Calculated properties

TiSi2O6 in C222, -1% biaxial strain in the (001) plane by PBE => longest distance from Ti to its first shell of neighbours 1.812 Å, strain normal to the (001) plane 1.235 %